Simulation summary

## Mg2Ge (110) with a NbIr3 (110) overlayer
r2SCAN+rVV10 with HSE06 band edges results
remark: this method failed a lab check: a barrier's change between two metals on one substrate
electron Schottky barrier: 0.28 eV
hole Schottky barrier: 0.14 eV